DFT results

With revPBE, we obtain for the (100) WZrTe8 surface [P422] (19.4 Å thick) a work function Φ of 4.55 eV.
Calculations on the (110) NbP surface [I41md] (8.2 Å thick) with PBE yield a work function Φ of 4.01 eV.